A Mg_Hf-Zr_Hf pair in monoclinic HfO2 (charge -1, spin 1/2, about C1 symmetry, nucleus: Hf with 7 O at 2.04 to 2.23 Å, 2.23 Å from the atom with the most spin) was studied in HSE06 (remark: this charge is never the stable one; the isotropic part lacks core polarization), where its hafnium-177 hyperfine interaction tensor eigenvalue closest to zero equals -14.9 MHz, its ¹⁷⁷Hf HFC principal value A_ii (second largest in magnitude) equals -15.7 MHz and its ¹⁷⁷Hf HFC principal value A_ii (greatest in magnitude) equals -17.5 MHz.